DFT results

| Compound | Symmetry | Case | Functional | Remark | Result |
|---|---|---|---|---|---|
| Si(001)–HfO2 interface | - | O atom (bonded to 1 H at 0.96 Å and 2 Hf at 2.11 to 2.19 Å; bonded to the added H; 2.3 Å into the amorphous HfO2 from the interface) at an O vacancy with added 2 H (charge +2; 1.4 Å into the amorphous HfO2 from the interface) in a stack | PBEsol ΔSCF on HSE06 geometries | atoms' shifts narrowly missed their lab check; one small model of the interface; the passivant doesn't stay bonded at the defect | core-level O 1s binding-energy shift (relative to the same atom without the defect) 2.38 eV; initial-state part of the O 1s shift (relative to the same atom without the defect) 1.71 eV; final-state (screening) part of the O 1s shift (relative to the same atom without the defect) 0.67 eV |
| monoclinic ordered Ga0.125Al0.875N | Cm | potassium dopant on an aluminum site, chemically ordered alloy, 2a site, 4 N neighbors, mean bond length 1.90 Å | DD-RSH-CAM | a further charge may be stable | highest stable charge 2 e |
| interstitial H in amorphous InGaZnO4 of low density (5.24 g/cm³) | - | 168-atom sample no. 8 | r²SCAN + transition-state theory | a learned potential made the glass; the activation energy is too high, to judge by measurements | log10 of the defect's diffusivity in cm²/s (charge +1, at 100 °C) -18.4; log10 of the defect's diffusivity in cm²/s (charge +1, at 200 °C) -15.1; log10 of the defect's diffusivity in cm²/s (charge +1, at 300 °C) -13.0; log10 of the defect's diffusivity in cm²/s (charge +1, at 400 °C) -11.5 |
| α-cristobalite SiO2(101) slab bearing 4.9 single silanols (≡Si-OH) per square nanometer of surface | - | band of the O-H stretch of hydrogen-bonded OH bonded to Si (one mode per cell) at the reacting site after the step O-HfBr3* + H2S → O-HfBr2(SH)* + HBr (earlier: HfBr4 binds at O-H and loses Br as HBr), cell area 1.6 nm² | r²SCAN+rVV10 | the product may have lower forms | mean length of the stretching bonds 0.980 Å; Cartesian force constant between the bond's two atoms (along the bond) 40.2 eV/Å²; hydrogen-bond length from H to S 2.23 Å |
| β-Si3N4(0001) with 6.0 NH2 and 6.0 NH per nm² | - | Cl atom (in Cl3H3N2W; bonded to W; one of 3 alike) of the adsorbed product of the step N-WCl4* + N2H4 → N-WCl3(NHNH2)* + HCl (earlier: WCl5 binds at N-H and loses Cl as HCl), coverage 0.67 per nm² | r²SCAN+rVV10 | the product may have lower forms | bond length Cl-W 2.37 Å; height above the adsorbate-free surface's top heavy atom 2.3 Å |
| the reaction MoCp2* → Mo(Cp)* + (Cp)* on Si-terminated hexagonal MoSi2(10-11) | - | - | harmonic transition-state theory on r²SCAN+rVV10//rev-vdW-DF2 | the same calculation in rev-vdW-DF2 missed its lab check on barriers; the surface itself rearranges | log10 of the forward rate constant in s⁻¹ (200 °C) 0.6; log10 of the forward rate constant in s⁻¹ (300 °C) 2.9; log10 of the forward rate constant in s⁻¹ (400 °C) 4.6 |
| bare Cu2O(111) | - | C atom (bonded to 3 H and O) of intact adsorbed MeOH, coverage 0.81 per nm² | r²SCAN on r²SCAN+rVV10 geometries | another termination may be more stable; the surface is metastable, as it has a lower form; includes a rearrangement of the slab; less sure, as electrons probably drifted into a level that the hole pulls down | Bader charge of C (with the core hole, counting its charge) -0.62 e; adsorbate's gain of Bader electrons with the core hole (which overstates the charge transfer) 0.21 |
| reaction CCHCHCHCHCC* → CHCHCHC* + CHCC* on Al/Cu-terminated θ-CuAl2(101) | - | - | rev-vdW-DF2 | this method missed its lab check; the surface itself rearranges; the barrier may be far too high, as the path may not begin at the reactant's lowest pose | activation barrier from the adsorbed reactant 1.31 eV |